Al2Ga6TeS5Se2 (Cm) by LDA (remark: doubtful: it includes the strain energy of another functional's geometry) => mixing energy relative to AlGa3Te3Se and AlGa3S3Se in the P3m1 structure 16.25 meV/atom